- gaseous SiCl3(Me-amd), name: trichloro(N,N'-dimethylacetamidinato)silane: G0W0@ωB97X-D3(BJ)//ωB97X-D3(BJ) (remark: not checked against measurements) E_B of occupied level 26 (numbered from the HOMO, degenerate levels grouped) 27.7 eV, E_B of occupied level 27 (numbered from the HOMO, degenerate levels grouped) 30.9 eV